monoclinic HfO2 (space group P21/c), Ca on Hf's site next to Zr on Hf's site by r2SCAN (remark: the host may rearrange around Ca_Hf–Zr_Hf(0)) => (2-/0) CTL above the VBM 0.39 eV